Relaxed structures from a DFT study of Mg on Hf's site near the interface of monoclinic HfO2(001) on amorphous SiO2

They can include metastable forms and reference structures, such as a clean host or a free molecule. Learned potentials proposed many of the starting structures, and made any amorphous part.

A periodic cell (Hf49MgO178Si39, charge -2), relaxed in HSE06:
267
Lattice="11.4649 0 0 0.1224 11.5557 0 0 0 26.6217" pbc="T T T"
O 0.458 4.01 0.024
O 3.371 11.228 0.037
O 10.422 1.789 0.078
O 0.957 6.617 0.062
O 6.006 3.946 0.203
O 7.929 8.913 0.159
O 3.009 8.416 0.291
O 2.725 2.239 0.493
O 0.696 9.178 0.462
O 9.556 5.31 0.586
Mg 4.057 6.557 0.626
O 7.397 0.239 0.653
Hf 5.619 11.36 0.666
O 6.07 6.538 0.767
Hf 10.079 9.014 0.935
Hf 7.475 4.709 1.141
Hf 0.724 2.213 1.197
Hf 9.017 0.909 1.431
Hf 4.589 3.16 1.361
Hf 0.131 5.595 1.565
Hf 2.389 9.994 1.556
O 3.611 4.911 1.743
Hf 6.898 7.979 1.734
O 1.162 0.3 1.765
O 8.19 2.815 1.777
O 5.733 9.619 1.802
O 10.619 7.361 2.012
O 5.453 1.492 2.366
O 10.061 10.762 2.37
O 0.902 3.761 2.513
O 7.814 6.18 2.642
O 10.777 1.781 2.726
O 8.637 8.692 2.735
O 3.883 11.021 2.724
O 6.207 4.132 2.781
O 3.213 8.495 2.77
O 1.557 6.284 2.892
O 3.479 2.842 3.221
O 1.125 9.731 3.235
O 8.116 0.649 3.309
O 10.369 5.154 3.296
O 5.849 7.598 3.489
Hf 0.201 0.008 3.602
Hf 7.117 2.405 3.618
Hf 2.655 4.686 3.58
Hf 9.508 6.973 3.722
Hf 4.795 9.359 3.724
Hf 3.971 1.067 4.003
Hf 10.87 3.39 4.137
Hf 1.767 7.943 4.147
Hf 8.665 10.352 4.063
Hf 6.315 5.731 4.192
O 1.924 0.785 4.41
O 6.656 10.088 4.413
O 8.844 3.098 4.501
O 4.309 5.425 4.507
O 11.216 7.605 4.604
O 5.855 1.363 5.025
O 10.527 10.587 5.04
O 1.304 3.678 5.098
O 8.224 5.964 5.199
O 3.669 8.264 5.244
O 11.144 1.496 5.333
O 4.364 10.748 5.335
O 6.59 3.82 5.362
O 8.938 8.427 5.394
O 2.06 6.137 5.455
O 3.59 2.069 5.9
O 1.361 9.04 5.924
O 8.277 11.328 5.923
O 10.5 4.394 5.987
O 5.958 6.634 6.077
Hf 1.591 1.773 6.242
Hf 6.285 10.999 6.247
Hf 8.488 4.09 6.322
Hf 10.851 8.656 6.329
Hf 3.925 6.392 6.374
Hf 9.904 0.451 6.683
Hf 5.311 2.774 6.685
Hf 3.11 9.684 6.745
Hf 0.783 5.09 6.761
Hf 7.71 7.379 6.794
O 8.965 2.258 7.128
O 6.709 9.16 7.101
O 2.141 11.486 7.056
O 4.37 4.554 7.153
O 11.312 6.886 7.248
O 6.21 1.08 7.648
O 10.876 10.321 7.649
O 1.655 3.386 7.716
O 8.579 5.682 7.808
O 3.998 7.989 7.814
O 0.099 1.325 7.949
O 4.787 10.553 7.928
O 7.022 3.658 7.983
O 2.455 5.943 8.058
O 9.359 8.225 8.053
O 8.823 0.11 8.519
O 4.283 2.45 8.535
O 2.001 9.328 8.518
O 11.165 4.736 8.634
O 6.668 7.065 8.702
Hf 7.911 1.899 8.875
Hf 5.672 8.835 8.923
Hf 1.089 11.145 8.854
Hf 3.328 4.227 8.955
Hf 10.244 6.534 9.058
Hf 4.711 0.621 9.264
Hf 9.385 9.871 9.341
Hf 0.167 2.92 9.355
Hf 7.112 5.229 9.42
Hf 2.499 7.579 9.446
O 2.715 0.272 9.673
O 7.403 9.556 9.736
O 9.64 2.468 9.867
O 5.104 4.918 9.866
O 0.535 7.131 9.934
O 6.591 0.86 10.246
O 11.257 10.153 10.205
O 2.023 3.195 10.31
O 8.96 5.404 10.424
O 4.428 7.758 10.414
O 7.338 3.313 10.524
O 5.145 10.246 10.512
O 0.471 1.012 10.551
O 2.837 5.614 10.642
O 9.702 7.92 10.759
O 4.325 1.641 11.066
O 2.112 8.857 11.12
O 8.975 10.972 11.143
O 11.258 3.892 11.26
Hf 2.333 1.222 11.509
O 6.72 6.144 11.542
Hf 9.224 3.651 11.571
Hf 4.72 5.947 11.613
Hf 7.072 10.464 11.593
Hf 0.123 8.264 11.712
Hf 6.138 2.215 11.775
Hf 10.764 11.543 11.824
Hf 3.854 9.481 11.892
Hf 1.564 4.603 12.018
Hf 8.431 7.043 12.376
O 7.546 8.774 12.39
O 3.032 11.162 12.358
O 5.019 3.864 12.494
O 1.471 6.887 12.578
O 11.025 9.854 12.722
O 9.642 1.653 12.802
O 2.546 2.9 12.845
O 7.202 0.684 12.875
O 7.62 3.083 13.033
O 4.006 7.739 13.018
O 9.363 4.943 13.101
O 5.465 10.508 13.087
O 0.682 0.654 13.17
O 10.502 7.073 13.197
O 3.303 5.405 13.271
Si 4.003 3.11 13.531
O 4.784 1.603 13.6
Si 8.25 1.715 13.631
Si 2.727 6.892 13.587
O 0.495 4.788 13.661
Si 10.602 5.579 13.943
Si 5.034 0.058 14.222
O 1.603 9.812 14.279
O 8.109 6.941 14.381
Si 0.816 11.267 14.467
O 3.896 3.505 15.052
O 2.313 7.395 15.075
O 10.79 11 15.099
O 3.927 11.06 15.075
O 8.194 1.688 15.259
O 6.134 0.248 15.382
O 10.424 5.35 15.549
Si 1.625 8.787 15.542
O 8.972 9.104 15.643
O 1.508 0.392 15.722
Si 8.255 7.639 15.799
O 11.55 8.625 15.978
Si 10.377 9.756 16.058
Si 6.894 1.38 16.224
Si 2.901 11.12 16.297
O 5.999 2.73 16.447
Si 4.604 3.573 16.483
O 6.794 7.798 16.455
O 2.472 9.589 16.68
O 4.762 5.151 16.768
O 9.065 6.862 17.003
Si 10.286 5.813 17.086
O 3.532 2.958 17.511
O 3.411 0.314 17.568
O 0.195 6.518 17.568
O 10.312 10.294 17.565
O 7.228 0.758 17.68
O 4.597 7.692 17.688
Si 6.115 8.283 17.816
Si 4.223 6.129 17.944
O 6.374 9.867 17.882
O 2.649 5.976 18.178
O 10.044 4.666 18.252
Si 3.096 1.682 18.381
O 1.528 1.709 18.729
Si 7.07 11.069 18.709
Si 1.22 6.368 18.798
Si 10.109 10.586 19.124
O 5.029 5.612 19.238
O 6.672 7.667 19.22
O 8.505 10.697 19.379
O 10.767 0.391 19.485
O 1.339 7.747 19.604
O 4.022 1.721 19.683
Si 10.723 4.386 19.735
O 0.651 5.214 19.773
Si 0.422 1.473 19.893
O 5.976 11.373 19.851
O 11.066 2.845 20.032
O 10.781 9.406 20.012
Si 6.156 6.396 20.08
O 7.398 5.426 20.358
Si 0.78 8.92 20.541
O 1.859 10.136 20.464
Si 4.863 0.779 20.682
O 9.79 4.845 20.973
O 1.23 0.998 21.232
O 5.895 1.695 21.497
O 5.43 6.789 21.476
O 3.848 11.542 21.547
Si 8.322 4.99 21.613
Si 2.245 11.231 21.613
O 5.252 4.168 21.946
O 0.687 8.436 22.078
O 7.756 3.565 22.199
Si 6.246 2.977 22.398
Si 4.983 5.653 22.552
O 8.248 6.166 22.737
O 3.464 5.709 22.994
O 1.793 10.586 23.037
Si 0.87 9.278 23.462
O 5.927 5.815 23.85
O 5.975 2.445 23.901
O 10.866 9.736 23.924
Si 7.334 6.55 24.051
O 10.134 0.62 24.273
O 1.595 4.63 24.283
O 7.089 8.108 24.337
O 11.148 2.937 24.397
O 3.427 1.393 24.544
Si 3.1 5.155 24.503
O 8.335 10.306 24.453
O 1.52 8.404 24.633
O 10.599 5.438 24.763
Si 9.863 10.673 24.762
Si 4.7 2.395 24.888
O 4.023 3.85 24.879
Si 0.248 4.315 25.052
Si 11.034 1.562 25.19
O 8.074 5.892 25.334
Si 7.297 9.399 25.324
O 3.313 6.273 25.554
O 1.068 1.042 25.664
O 5.962 10.218 25.668
Si 9.619 6.167 25.817
Si 2.708 1.026 25.962
O 9.978 7.704 25.985
Si 1.595 8.018 26.224
O 5.072 1.703 26.325
O 10.046 10.696 26.36

A periodic cell (Hf49MgO178Si39, charge +1, net moment 1 μB), relaxed in HSE06:
267
Lattice="11.4649 0 0 0.1224 11.5557 0 0 0 26.6217" pbc="T T T"
O 0.533 4.051 0.011
O 10.512 1.748 0.093
O 3.078 8.556 0.123
O 8.023 8.798 0.083
O 3.505 11.314 0.062
O 6.193 4.264 0.349
O 0.728 9.155 0.436
O 9.657 5.222 0.486
O 5.524 6.976 0.468
O 7.483 0.2 0.618
O 2.79 2.273 0.575
Hf 5.702 11.405 0.72
Hf 10.095 8.944 0.94
Hf 0.797 2.146 1.217
Hf 7.826 4.427 1.27
Mg 3.646 6.838 1.253
Hf 9.148 0.718 1.412
Hf 4.762 3.243 1.476
Hf 0.101 5.462 1.622
Hf 2.487 10.032 1.565
Hf 6.91 7.958 1.662
O 1.233 0.242 1.759
O 8.337 2.605 1.808
O 5.893 9.641 1.846
O 3.76 4.936 1.879
O 10.696 7.27 1.972
O 5.51 1.412 2.39
O 7.768 6.127 2.423
O 10.161 10.606 2.375
O 0.923 3.709 2.528
O 3.304 8.345 2.629
O 10.85 1.668 2.73
O 1.653 6.239 2.718
O 8.653 8.588 2.684
O 3.94 10.922 2.744
O 6.365 3.954 2.846
O 3.572 2.82 3.247
O 10.321 5.028 3.168
O 1.259 9.68 3.221
O 8.179 0.487 3.277
O 5.856 7.483 3.369
Hf 0.378 11.493 3.647
Hf 7.187 2.221 3.703
Hf 2.676 4.613 3.652
Hf 9.526 6.917 3.708
Hf 4.866 9.287 3.747
Hf 4.009 1.014 4.038
Hf 1.8 7.884 4.118
Hf 8.701 10.24 4.103
Hf 10.902 3.268 4.177
Hf 6.33 5.633 4.178
O 1.972 0.732 4.394
O 6.693 9.942 4.447
O 8.894 2.977 4.507
O 4.356 5.321 4.527
O 11.247 7.505 4.541
O 5.898 1.268 5.04
O 10.575 10.515 5.03
O 1.335 3.599 5.091
O 8.242 5.895 5.076
O 3.682 8.209 5.167
O 11.189 1.428 5.326
O 8.988 8.343 5.344
O 4.412 10.681 5.325
O 6.641 3.74 5.388
O 2.094 6.052 5.361
O 3.631 2.001 5.899
O 10.522 4.366 5.917
O 1.388 8.946 5.876
O 8.307 11.257 5.901
O 5.982 6.591 6.011
Hf 1.63 1.707 6.283
Hf 8.511 4.018 6.343
Hf 10.885 8.588 6.334
Hf 6.306 10.928 6.291
Hf 3.95 6.327 6.376
Hf 9.926 0.385 6.712
Hf 5.344 2.725 6.728
Hf 3.129 9.623 6.742
Hf 0.8 5.03 6.77
Hf 7.721 7.325 6.784
O 2.164 11.414 7.031
O 9.001 2.206 7.128
O 6.746 9.101 7.099
O 4.409 4.513 7.152
O 11.343 6.826 7.211
O 10.899 10.244 7.626
O 6.227 1.014 7.651
O 1.676 3.322 7.699
O 8.584 5.63 7.732
O 4.018 7.93 7.765
O 0.126 1.258 7.934
O 4.803 10.489 7.917
O 7.049 3.588 7.986
O 2.464 5.887 8.008
O 9.377 8.163 8.012
O 8.841 0.049 8.498
O 4.3 2.409 8.534
O 2.012 9.268 8.478
O 11.171 4.676 8.581
O 6.683 7.01 8.655
Hf 7.931 1.841 8.904
Hf 5.684 8.783 8.939
Hf 1.107 11.086 8.87
Hf 3.341 4.188 8.971
Hf 10.248 6.482 9.053
Hf 4.711 0.571 9.285
Hf 0.171 2.869 9.367
Hf 7.114 5.183 9.423
Hf 9.383 9.797 9.358
Hf 2.5 7.532 9.451
O 2.717 0.236 9.66
O 7.398 9.518 9.726
O 9.652 2.407 9.865
O 5.108 4.878 9.855
O 0.534 7.08 9.907
O 6.593 0.833 10.248
O 11.262 10.117 10.187
O 2.03 3.169 10.298
O 8.98 5.337 10.34
O 4.439 7.724 10.38
O 0.479 0.977 10.532
O 7.35 3.273 10.52
O 5.145 10.218 10.503
O 2.841 5.593 10.614
O 9.694 7.899 10.711
O 4.324 1.603 11.062
O 2.118 8.825 11.08
O 8.972 10.947 11.117
O 11.259 3.861 11.233
Hf 2.325 1.209 11.528
O 6.731 6.116 11.499
Hf 9.223 3.619 11.574
Hf 4.72 5.919 11.613
Hf 7.061 10.47 11.598
Hf 0.106 8.249 11.692
Hf 6.131 2.2 11.788
Hf 10.755 11.536 11.816
Hf 3.853 9.468 11.892
Hf 1.552 4.593 12.023
O 3.012 11.133 12.338
Hf 8.387 7.047 12.421
O 7.516 8.777 12.377
O 5.011 3.863 12.459
O 1.451 6.869 12.547
O 11.013 9.837 12.687
O 9.636 1.655 12.781
O 2.547 2.9 12.849
O 7.208 0.679 12.868
O 7.617 3.078 13.028
O 9.328 4.975 13.048
O 3.998 7.712 12.986
O 0.686 0.66 13.134
O 5.447 10.532 13.078
O 3.278 5.397 13.241
O 10.461 7.093 13.183
Si 4.006 3.135 13.536
O 4.772 1.622 13.605
Si 8.251 1.712 13.636
O 0.449 4.786 13.63
Si 2.704 6.887 13.568
Si 10.566 5.592 13.915
Si 5.023 0.07 14.237
O 1.589 9.832 14.249
O 7.986 6.963 14.383
Si 0.81 11.289 14.45
O 3.966 3.627 15.026
O 2.277 7.41 15.038
O 10.764 11.03 15.031
O 3.916 11.073 15.083
O 8.199 1.698 15.257
O 6.133 0.275 15.377
O 10.35 5.382 15.504
Si 1.589 8.804 15.513
O 8.934 9.126 15.541
O 1.492 0.411 15.701
Si 8.163 7.704 15.79
O 11.507 8.659 15.928
Si 10.327 9.784 15.985
Si 6.89 1.413 16.222
Si 2.872 11.127 16.296
O 6.003 2.765 16.438
Si 4.617 3.615 16.489
O 6.741 7.952 16.497
O 2.429 9.597 16.659
O 4.794 5.163 16.895
Si 10.19 5.856 17.034
O 8.969 6.9 16.966
O 3.488 2.957 17.422
O 0.083 6.579 17.524
O 10.21 10.33 17.484
O 3.347 0.318 17.583
O 4.498 7.738 17.631
O 7.21 0.808 17.681
Si 5.978 8.4 17.829
O 6.185 9.993 17.931
Si 4.12 6.189 17.956
O 2.536 5.989 18.062
O 9.947 4.692 18.171
Si 3.013 1.723 18.323
O 1.434 1.782 18.623
Si 1.13 6.4 18.725
Si 6.993 11.15 18.724
Si 10.024 10.622 19.044
O 6.459 7.834 19.288
O 8.428 10.7 19.349
O 10.681 0.432 19.393
O 4.775 5.805 19.381
O 1.309 7.777 19.535
Si 10.617 4.429 19.648
O 3.907 1.806 19.651
O 0.54 5.267 19.719
Si 0.321 1.536 19.776
O 5.861 0.014 19.912
O 10.726 9.444 19.917
O 10.955 2.894 19.96
Si 5.943 6.581 20.163
O 7.199 5.611 20.379
Si 0.728 8.972 20.421
O 1.798 10.196 20.372
Si 4.758 0.904 20.671
O 9.639 4.891 20.855
O 1.143 1.083 21.116
O 3.631 0.058 21.503
Si 8.207 5.112 21.526
Si 2.152 11.326 21.49
O 5.641 1.882 21.59
O 5.283 6.948 21.62
O 0.63 8.503 21.979
O 7.558 3.735 22.132
O 4.964 4.342 22.145
Si 6.066 3.171 22.421
Si 4.923 5.849 22.747
O 8.285 6.267 22.683
O 1.645 10.731 22.93
Si 0.811 9.381 23.314
O 3.529 6.089 23.531
O 6.022 5.87 23.919
O 10.824 9.664 23.95
O 5.978 2.697 23.976
Si 7.409 6.655 23.995
O 10.233 0.571 24.295
O 1.64 4.54 24.257
O 7.106 8.207 24.251
O 11.186 2.877 24.398
O 1.614 8.576 24.471
O 8.334 10.394 24.497
O 3.536 1.59 24.65
Si 3.025 5.145 24.727
O 10.66 5.394 24.689
Si 9.879 10.66 24.778
Si 4.794 2.577 25.029
Si 0.263 4.251 25.02
Si 11.121 1.511 25.205
O 4.085 4.052 25.235
O 8.165 6.075 25.304
Si 7.312 9.426 25.304
O 1.171 1.052 25.696
Si 9.706 6.148 25.745
O 5.989 10.201 25.747
Si 2.803 1.108 26.015
O 10.283 7.602 26.015
Si 1.666 8.304 26.039
O 2.71 6.024 26.152
O 1.395 6.61 26.267
O 5.25 1.898 26.437
O 10.071 10.659 26.392

A periodic cell (Hf49MgO178Si39, charge +2), relaxed in HSE06:
267
Lattice="11.4649 0 0 0.1224 11.5557 0 0 0 26.6217" pbc="T T T"
O 0.556 4.061 0.003
O 10.581 1.711 0.071
O 3.101 8.591 0.122
O 8.021 8.774 0.104
O 3.611 11.364 0.126
O 5.971 5.106 0.403
O 0.73 9.157 0.433
O 9.61 5.185 0.501
O 2.85 2.292 0.617
O 5.719 6.502 0.64
O 7.43 0.169 0.684
Hf 10.093 8.922 0.942
Hf 5.68 11.226 0.866
Hf 0.809 2.131 1.229
Hf 7.772 4.46 1.187
Mg 3.686 6.818 1.214
Hf 9.138 0.703 1.382
Hf 4.59 3.258 1.61
Hf 0.096 5.449 1.638
Hf 2.484 10.007 1.593
O 8.295 2.637 1.699
Hf 6.955 7.831 1.66
O 1.264 0.235 1.764
O 5.862 9.473 1.826
O 3.627 4.948 1.913
O 10.681 7.249 1.976
O 5.431 1.368 2.389
O 7.836 6.012 2.449
O 10.135 10.578 2.374
O 0.909 3.681 2.538
O 3.3 8.286 2.627
O 10.833 1.642 2.705
O 6.311 3.925 2.735
O 8.626 8.526 2.684
O 3.998 10.848 2.731
O 1.582 6.219 2.786
O 10.343 5.016 3.195
O 1.261 9.662 3.22
O 8.186 0.497 3.261
O 3.504 2.793 3.304
O 5.902 7.424 3.382
Hf 7.157 2.201 3.662
Hf 2.598 4.62 3.731
Hf 9.532 6.884 3.739
Hf 0.359 11.477 3.653
Hf 4.871 9.202 3.772
Hf 3.998 0.953 4.063
Hf 1.785 7.866 4.138
Hf 8.691 10.22 4.1
Hf 10.873 3.24 4.182
Hf 6.316 5.574 4.21
O 1.963 0.679 4.399
O 6.681 9.935 4.41
O 8.86 2.972 4.463
O 4.337 5.289 4.526
O 11.241 7.493 4.554
O 5.895 1.246 5.019
O 10.569 10.491 5.024
O 1.307 3.574 5.109
O 8.233 5.872 5.092
O 3.677 8.171 5.175
O 11.177 1.399 5.31
O 6.616 3.711 5.34
O 8.977 8.327 5.342
O 4.405 10.645 5.319
O 2.079 6.026 5.384
O 3.62 1.95 5.906
O 10.498 4.324 5.925
O 1.38 8.925 5.885
O 8.297 11.223 5.887
O 5.971 6.546 6.015
Hf 1.613 1.674 6.297
Hf 8.491 3.993 6.342
Hf 6.298 10.901 6.295
Hf 3.939 6.296 6.401
Hf 10.871 8.568 6.351
Hf 9.912 0.359 6.719
Hf 5.329 2.695 6.733
Hf 0.775 5.001 6.803
Hf 7.713 7.3 6.796
Hf 3.119 9.598 6.763
O 2.155 11.388 7.036
O 8.978 2.176 7.104
O 4.394 4.479 7.147
O 6.723 9.071 7.078
O 11.329 6.803 7.216
O 6.214 0.983 7.639
O 10.888 10.22 7.629
O 1.662 3.288 7.704
O 8.572 5.596 7.734
O 4.007 7.9 7.771
O 0.111 1.231 7.926
O 4.793 10.462 7.917
O 7.029 3.563 7.964
O 2.454 5.854 8.018
O 9.361 8.14 8.009
O 8.829 0.028 8.492
O 4.294 2.385 8.53
O 2.003 9.245 8.486
O 11.161 4.655 8.59
O 6.677 6.992 8.653
Hf 7.919 1.82 8.903
Hf 5.673 8.761 8.95
Hf 1.097 11.064 8.882
Hf 3.334 4.161 8.987
Hf 10.235 6.465 9.068
Hf 4.698 0.547 9.294
Hf 0.162 2.844 9.379
Hf 7.101 5.162 9.433
Hf 9.374 9.774 9.371
Hf 2.491 7.508 9.473
O 2.705 0.219 9.66
O 7.385 9.51 9.713
O 9.639 2.393 9.85
O 5.096 4.859 9.852
O 0.525 7.053 9.917
O 6.585 0.818 10.243
O 11.257 10.1 10.193
O 2.024 3.15 10.301
O 8.973 5.321 10.341
O 4.436 7.707 10.382
O 0.467 0.959 10.53
O 7.34 3.256 10.509
O 5.136 10.203 10.507
O 2.836 5.576 10.625
O 9.686 7.89 10.702
O 4.314 1.59 11.058
O 2.116 8.803 11.088
O 8.967 10.928 11.117
O 11.251 3.834 11.235
Hf 2.314 1.195 11.536
O 6.723 6.089 11.49
Hf 9.215 3.6 11.577
Hf 4.71 5.9 11.629
Hf 7.052 10.459 11.602
Hf 0.1 8.23 11.705
Hf 6.12 2.186 11.79
Hf 10.749 11.516 11.828
Hf 3.853 9.452 11.905
Hf 1.543 4.578 12.04
O 3.011 11.118 12.332
Hf 8.373 7.028 12.425
O 7.491 8.753 12.355
O 5.001 3.852 12.461
O 1.445 6.855 12.566
O 11.006 9.817 12.694
O 9.63 1.643 12.774
O 7.206 0.667 12.866
O 2.541 2.886 12.85
O 7.61 3.064 13.018
O 9.314 4.959 13.046
O 4 7.684 12.983
O 0.693 0.655 13.124
O 5.447 10.525 13.084
O 10.449 7.074 13.172
O 3.267 5.38 13.256
Si 3.998 3.122 13.543
O 4.771 1.612 13.598
Si 8.247 1.703 13.636
O 0.43 4.767 13.633
Si 2.703 6.875 13.583
Si 10.549 5.578 13.918
Si 5.032 0.067 14.247
O 1.601 9.844 14.253
O 7.979 6.958 14.378
Si 0.83 11.303 14.457
O 3.944 3.603 15.035
O 2.289 7.424 15.047
O 10.783 11.048 15.031
O 3.929 11.068 15.094
O 8.205 1.705 15.254
O 6.142 0.292 15.382
O 10.332 5.383 15.505
Si 1.602 8.82 15.522
O 8.96 9.133 15.481
O 1.515 0.437 15.695
Si 8.174 7.728 15.771
O 11.519 8.674 15.932
Si 10.336 9.795 15.973
Si 6.894 1.437 16.225
Si 2.885 11.148 16.308
O 6.013 2.795 16.419
Si 4.622 3.638 16.487
O 6.758 8.029 16.463
O 2.431 9.621 16.671
O 4.796 5.197 16.851
Si 10.19 5.875 17.033
O 8.977 6.931 16.954
O 3.516 2.995 17.455
O 0.1 6.578 17.505
O 10.176 10.325 17.472
O 3.358 0.353 17.587
O 4.519 7.778 17.601
O 7.205 0.854 17.693
Si 5.989 8.462 17.796
Si 4.149 6.227 17.928
O 6.163 10.057 17.924
O 2.567 6.032 18.062
O 9.941 4.72 18.177
Si 3.02 1.753 18.334
O 1.438 1.81 18.618
Si 1.146 6.409 18.709
Si 6.985 11.195 18.734
Si 10.011 10.637 19.031
O 6.503 7.895 19.239
O 4.842 5.842 19.337
O 10.687 0.441 19.359
O 8.419 10.731 19.35
O 1.286 7.78 19.536
Si 10.637 4.444 19.638
O 3.893 1.825 19.677
O 0.577 5.253 19.689
Si 0.316 1.549 19.759
O 5.867 0.06 19.937
O 10.712 9.462 19.913
O 10.942 2.901 19.952
Si 6.001 6.641 20.11
O 7.271 5.696 20.345
Si 0.708 8.978 20.416
O 1.789 10.194 20.377
Si 4.744 0.925 20.698
O 9.692 4.935 20.863
O 1.128 1.088 21.106
O 3.614 0.065 21.518
Si 8.242 5.143 21.494
Si 2.135 11.333 21.484
O 5.337 7.022 21.563
O 5.591 1.905 21.654
O 7.573 3.752 22.032
O 0.604 8.512 21.98
O 4.994 4.418 22.088
Si 6.08 3.233 22.381
Si 4.926 5.929 22.671
O 8.293 6.251 22.706
O 1.613 10.748 22.931
Si 0.799 9.386 23.311
O 3.495 6.198 23.388
O 5.973 5.963 23.9
O 6.07 2.876 23.97
Si 7.402 6.664 23.99
O 10.818 9.63 23.991
O 1.583 4.676 24.199
O 10.314 0.546 24.3
O 7.165 8.223 24.264
O 11.288 2.855 24.383
O 1.632 8.594 24.467
O 8.332 10.437 24.539
Si 2.988 5.277 24.596
O 10.592 5.333 24.702
O 3.819 1.636 24.828
Si 9.89 10.661 24.793
Si 0.271 4.26 25.011
Si 4.926 2.827 25.072
O 4.056 4.203 25.078
Si 11.217 1.492 25.188
O 8.116 6.04 25.323
Si 7.323 9.437 25.325
O 1.291 1.069 25.674
Si 9.669 6.116 25.751
O 5.984 10.166 25.794
O 10.257 7.561 26.029
Si 1.685 8.329 26.033
Si 2.904 1.14 26.051
O 2.742 6.1 26.071
O 1.422 6.647 26.283
O 10.053 10.664 26.417
O 5.546 2.573 26.54
